With PBEsol+D3, we obtain for Cd2O3Zn (space group Cmc21) (remark: doubtful: it includes the strain energy of another functional's geometry) an alloy formation enthalpy from the P63mc parent compounds ZnO and CdO of 0.132 meV per atom.